fluorinated anatase TiO2(101) (10.3 F nm⁻²), top Ti atom (originally bonded to 4 O and 2 F) carrying 2 CH3 (the surface has 2 F fewer), 1.16 nm² cell by r2SCAN+rVV10 (remark: a state may be metastable) => Bader net atomic charge (NAC) of Ti 2.21 e, total ligand charge by Bader partitioning -0.78 e, outward relaxation of the Ti atom -0.03 Å, d_min(Ti–surface) 1.92 Å, residual coordination number of the Ti atom to the surface 4